DFT results

[PBEsol on rescaled r²SCAN geometries] NbP (I41md), free-standing 1.09 nm thick (112) film, 10 atomic layers, unlike faces with the top one Nb-terminated, with 3.4 H atoms/nm² adsorbed in an ordered layer on the top face (remark: this method missed its lab check on elements' work functions): work function (mean of the top and bottom faces) = 4.28 eV
[DD-PBE0 on HSE06 geometries] monoclinic ZrO2 (#14), Ru_Zr center, charge -1, spin 1/2, about C1 symmetry, nucleus: Zr with 7 O at 2.05 to 2.27 Å, 3.17 Å from the atom with the most spin (remark: not checked against measurements): quadrupole coupling eQVzz/h of ⁹¹Zr = -20.9 MHz
[HSE06 on r²SCAN geometries] interstitially incorporated Ag in amorphous Si4O5N2, charge state +1, EF at midgap, averaged over the lowest-energy site of each cell (remark: not checked against measurements; a learned potential made the glass): solution energy (against a free Ag atom) = -0.83 eV
[DFT-r2SCAN] Nb diffusion along the Σ11 symmetric tilt grain boundary of fcc Rh with boundary plane (113) and tilt axis [1-10] (remark: this method missed its lab check): energy of the substitutional Nb above the most stable state of Nb there = 0.00 eV, energy of the pair of substitutional Nb and a vacancy on Rh sites above the most stable state of Nb there = 1.36 eV
[rev-vdW-DF2] MoO2Br2 adsorbed on Si-terminated Mo3Si(110) precovered with 5.9 I per nm², 1.35 nm² surface supercell (remark: the layer rearranges into a higher form than its reference, and a lower one may exist): net Bader charge on the adsorbate = -2.45 e, work function change on adsorption = 0.60 eV, highest harmonic wavenumber of the adsorbate = 654 cm-1
[RPBE] Cl-doped Σ17(530)[001] symmetric tilt grain boundary in bcc W, GB solute coverage = 1.14 atoms nm⁻² (remark: the same calculation in r2SCAN missed its lab check): segregation energy from its most stable site in bulk W (negative if bound) (most stable site) = -2.41 eV
[DFT-r2SCAN] Cu (Fm-3m), Zr-F pair (Zr on Cu's site and F on Cu's site), 108-site supercell, 2.05 Å apart, on lattice sites 2.53 Å apart, sharing 4 host neighbours: change in the relaxation volume on pairing = 0.8 Å³, largest displacement of a host atom = 0.27 Å, Bader charge of Zr = 1.70 e, shortest Zr-Cu distance = 2.62 Å, displacement of Zr off the lattice site = 0.31 Å, Bader charge of F = -0.76 e
[DD-r²SCAN] β-Si3N4, (Si_N + Al_Si) complex, 3-fold Si-coordinated N site, mean distance 1.73 Å, total magnetic moment 1 μB for q = +3 and 0 μB for q = +2, metastable configuration for q = +3 (remark: it has rearranged away from the named sites; one charge is never the lowest (negative U); such values missed their lab check): vertical emission energy if radiative (electron capture at charge +3) = 5.40 eV, vertical photoionization energy (hole release from charge +3) = 1.56 eV
[DFT-r2SCAN] monoclinic (P21/c) HfO2 with N on 3.12% of the anion sites and compensating vacancies on 1.56% of the O sites, clamped to the polar phase's (111) plane at -2% biaxial strain, in its own lowest orientation, Hf32O61N2 cell (remark: not checked against measurements; the monoclinic phase is strongly distorted): energy relative to the polar Pca21 film = -7.4 meV per formula unit
[r²SCAN+rVV10] •Ga≡N3 defect near the interface of SiO2 on polar-face GaN, 0.7 Å into the GaN from interface 1, the Ga face, (0001), of GaN against SiO2, total charge 0, reaction: Ga• + HCl → Ga-Cl + H (remark: one path at one site in one model; the released atom ends up bonded, not free; an end point may not be fully relaxed; more than one step, with one saddle converged; not checked against measurements): energy of the transition state relative to the neutral dangling bond alone and HCl in the gas = 0.91 eV
[HSE06 (relaxed in HSE06) + transition-state theory with r²SCAN prefactors] hydrogen interstitial defect in amorphous In-Si-Zn oxide of metal composition In:Si:Zn = 3:1:2, number of atoms: 145, sample index: 1 (remark: a learned potential made the glass; the activation energy is too high, to judge by measurements on In-Ga-Zn oxides): log10 of the defect's diffusivity in cm²/s (charge +1, at 100 °C) = -18.8, log10 of the defect's diffusivity in cm²/s (charge +1, at 200 °C) = -15.1, log10 of the defect's diffusivity in cm²/s (charge +1, at 300 °C) = -12.7, log10 of the defect's diffusivity in cm²/s (charge +1, at 400 °C) = -11.1
[harmonic transition-state theory on r²SCAN+rVV10//rev-vdW-DF2] reaction Al(C2H5)3* → Al(C2H5)2* + C2H5* on Al/Ir-terminated IrAl(110) precovered with 9.8 F per nm², 1.02 nm² surface supercell (remark: the same calculation in rev-vdW-DF2 missed its lab check on clean surfaces' barriers; the layer has a lower arrangement that the search missed; the saddle has no imaginary mode on a rigid slab; the surface itself rearranges; the search may have missed a lower arrangement of the layer; may include a further rebuilding of the surface; any barrier to entering the layer is left out; may be too fast, as any rise to the separated fragments isn't counted): log10 of the reaction probability per collision from the gas (300 °C, if the layer doesn't block it) = 0.0
[DFT-r2SCAN] ZrB2 (#191), niobium diffusion via vacancies, replacing zirconium, with a zirconium-site vacancy as its partner: Bader charge of Nb (at the transition state) = 1.27 e, magnetic moment of Nb (at the transition state) = 0 μB, relaxation volume (at the transition state) = 0.3 Å³, shortest Nb-B distance (at the transition state) = 2.20 Å, shortest Nb-Zr distance (at the transition state) = 2.74 Å
[rev-vdW-DF2] Re_3/hydroxylated α-Al2O3(0001) with 15.3 μ-OH per nm², unreacted with the surface (remark: the same calculation in r2SCAN+rVV10 missed its lab check; may include a change of the surface itself; the flat form isn't level): energy of the heaped or upright form less the flat-lying form = -1.04 eV
[HISS] hexagonal La2O3, Ge_La center, μ_tot(q = 0) = 1 μB, μ_tot(q = -1) = 0 μB, q = -1 in a metastable atomic configuration (remark: one charge is never the lowest (negative U); one vibration describes it poorly; such barriers missed their lab check, and real ones can be far lower): classical capture barrier from the configuration-coordinate curves (electron capture at charge 0) = 0.06 eV, Marcus capture barrier (electron capture at charge 0) = 0.04 eV
[ωB97X-D3(BJ)] activated complex in the gas-phase protolytic reaction between MoO(OH)2Cl2 and H2O that yields MoO(OH)3Cl and HCl, reaction path with 2S+1 = 1: H-Cl distance (forming bond) = 1.44 Å, H-Cl Mayer bond order (forming bond) = 0.66
[HSE06 on r²SCAN geometries] amorphous In-Zn oxide (In:Zn = 2:1), In atom (bonded to 5 O at 2.06 to 2.28 Å), defect-free, quenched sample 5 (remark: such values missed their lab check, which had only other elements; a learned potential made the glass): quadrupole coupling C_Q of ¹¹⁵In = -227 MHz
[r²SCAN on HSE06 geometries] hexagonal GaN, Ru_Ga center, charge -1, spin 2, about Cs symmetry, nucleus: Ga with 4 N at 1.95 Å, 5.22 Å from the atom with the most spin (remark: the ground state is unsure): quadrupole coupling eQVzz/h of ⁶⁹Ga = -0.48 MHz, net spin on the atom (in its Voronoi cell) = 0.003 electrons
[HSE06 ΔSCF on r²SCAN geometries] amorphous phase of In-Ga-Zn-O with 2:1:3 cation stoichiometry, Ga atom (neighbours O at 1.85, 1.86 and 1.90 Å; H at 1.57 Å; nearest metal Zn at 3.03 Å; 1.57 Å from the defect) at an O vacancy holding one H (charge +1; as H on metal; the missing O was bonded to 1 Ga and 2 Zn; nearest metals Ga at 1.8 Å, Zn at 1.9 Å, Zn at 2.1 Å, Zn at 2.9 Å and Ga at 3.3 Å) (remark: not checked against measurements; a learned potential made the glass; without the cell's charged background, about 0.2 eV higher per unit of positive charge): core-level Ga 2p binding-energy shift (relative to its element's mean in the defect-free film) = 0.28 eV
[r²SCAN+rVV10 + transition-state theory with a kT/h prefactor] Si dangling bond with back-bonds to two Si and one Ge near the interface between the HfO2/SiO2 bilayer and Si0.75Ge0.25(001) pseudomorphic to Si, 0.4 Å into the Si0.75Ge0.25 from interface 1, the upper (001) face of Si0.75Ge0.25 against SiO2, total charge 0, reaction: Si-H + H2O → Si-OH + H2 (remark: one path at one site in one model; more than one step, with one saddle converged; not checked against measurements): log10 of the zero-point-corrected forward rate per second (at 125 °C) = -22.8, log10 of the zero-point-corrected forward rate per second (at 400 °C) = -8.0
[DFT-r2SCAN] GaAlAs2 (P-4m2) doped with tellurium to 3.4×10²⁰ cm⁻³ (1.56% of the arsenic sites), chemically ordered alloy, periodic neutral impurities, r2SCAN lattice of the undoped host, spin-orbit coupling neglected (remark: not checked against measurements): shift of the valence band edge on doping (aligned at the host's cores) = -0.026 eV, spectral weight kept by the valence band edge = 99 %, share of the valence band edge on Te = 1.1 %, shift of the conduction band edge on doping (aligned at the host's cores) = -0.026 eV, spectral weight kept by the conduction band edge = 99 %, share of the conduction band edge on Te = 0.9 %
[optB88-vdW//rev-vdW-DF2] HCO adsorbed on C2H5-precovered Ru(0001) with 5.9 C2H5 per nm², 1.02 nm² surface supercell (remark: the same calculation in rev-vdW-DF2 missed its lab check on clean surfaces; the layer rearranges into a higher form than its reference, and a lower one may exist; an adsorbed state may be short-lived): formation energy (against CH4(g), H2O(g) and H2(g)) = 1.66 eV, change in adsorption energy from the clean surface (positive if weaker) = 0.53 eV
[DFT-r2SCAN] amorphous phase of In-Ga-Zn-O with 2:1:1 cation stoichiometry, O atom (neighbours Zn at 1.93 Å (which has 3 O), In at 2.07 Å (4 O), In at 2.14 Å (6 O); 2.59 Å from the defect) at an O vacancy with one H 2.0 Å away (charge 0; as H on metal; the missing O was bonded to 1 In, 1 Ga and 1 Zn; the metals nearest to the vacant site are Ga at 1.7 Å, In at 2.3 Å, Zn at 2.6 Å, Zn at 2.9 Å and Ga at 3.4 Å) (remark: a learned potential made the glass; this form is never the stable one in HSE06): net s spin on the atom (in its PAW sphere) = 0.002 electrons, net p spin on the atom (in its PAW sphere) = 0.057 electrons
[DFT-r2SCAN] monoclinic HfO2 (P21/c), Sn on Hf's site next to Ta on Hf's site, charge +1, atom: O with 1 Sn at 2.07 Å, 1 Ta at 2.07 Å and 1 Hf at 2.10 Å, 2.1 Å from the defect: Bader charge of O (ground state) = -1.26 e, change in the Bader charge of O (from the perfect crystal) = 0.03 e
[r²SCAN+rVV10 + harmonic transition-state theory on rescaled r²SCAN geometries and vibrations] Ti2AlN (#194), boron diffusing interstitially, along the fastest axis, parallel to the (001) plane, B2H6 and H2 partial pressures of 1 bar each, dilute-solution approximation, compound formation neglected (remark: not checked against measurements; beyond the dilute limit, so only a formal value): log10 of the permeability in atoms/(m s) (400 °C) = 13.9, log10 of the permeability in atoms/(m s) (800 °C) = 19.0
[DFT-HSE06] an O vacancy near the interface of Al2O3/SiO2 on Si(001), 0.9 Å into the amorphous SiO2 from interface 4, the lower (001) face of Si against SiO2, at a site bonded to 2 Si (remark: one site in one model; one charge is only metastable; includes a wider rearrangement of the stack; not converged with the cell's size; this method missed its lab check; includes rebonding): mass-weighted displacement ΔQ between the charge states (+1/0) = 20.8 amu^½ Å
[DD-PBE0 on r²SCAN+rVV10 geometries] perovskite cell of 8 CaTiO3 units with co-substitution of 1 Ca by Na and 1 Ti by Nb, single SQS, zero stress, space group P1 (remark: not checked against measurements): calculated band gap = 3.9 eV
[DFT-r2SCAN] an extra Cl atom in amorphous TiN, mean over cells, most stable site half filled in equilibrium with ideal Cl2 gas (remark: not checked against measurements; the glass itself settled at a site, which makes this unsure; a most stable site has a host atom moved to another place, and a lower one may have been missed; a site's energy may be too low, if the glass itself settled; a learned potential made the glass): log10 of the gas pressure in bar (25 °C) = -54.7, log10 of the gas pressure in bar (100 °C) = -41.8, log10 of the gas pressure in bar (400 °C) = -19.2
[DFT-r2SCAN] diamond (Fd-3m) with 0.781% of the C atoms replaced by Al (1.4×10²¹ cm⁻³), neutral dopants on a regular lattice, r2SCAN cell of the dopant-free crystal (remark: not checked against measurements): calculated change in the band gap from the dopants' lattice strain alone = -0.033 eV
[harmonic transition-state theory on RPBE//rev-vdW-DF2] dissociation of adsorbed N2H4 into 2 adsorbed NH2 on Mo(110) with 7.1 preadsorbed CO per nm², 1.12 nm² surface supercell (remark: any barrier to entering the layer is left out): log10 of the reaction probability per collision from the gas (300 °C, if the layer doesn't block it) = 0.0
[DFT-r2SCAN] Ni2Si (Pnma), P migration by the interstitial mechanism, at rest P takes a site of Si and pushes that atom out, at the highest saddle for diffusion in three dimensions, P next to 5 Ni and 2 Si (remark: rough, from a coarse k-mesh): relaxation volume = 21.4 Å³
[one-shot HSE06 on r²SCAN+rVV10 orbitals and geometries] a free-standing (-111) film of 6 cation layers cut from monoclinic (P21/c) HfO2, bare, doped with 2 Lu for Hf and 1 O vacancy per 44 Å² cell, dopants in the second cation layer (remark: not checked against measurements; includes a move of the O vacancy to the surface): solution energy (taking up bixbyite Lu2O3 and giving off monoclinic HfO2) = 0.224 eV per Lu